r²SCAN+rVV10 predicts that the band of the rock of CH3 bonded to N (mixed with the antisymmetric N-C stretch of CH3 bonded to N; the 3rd highest in wavenumber of 3 such; 2 modes per cell) at the reacting site after the step HfCp(NMe2)3 → Hf(C5H5)(NMe2)2* + NMe2* on pristine Si(100) in the p(2×2) asymmetric-dimer structure (1.2 nm² cell) (remark: the product may have lower forms) has an ω_harm (lowest mode of the band) of 1062 cm^-1 and a harmonic vibrational frequency of the band's highest mode of 1067 cm^-1.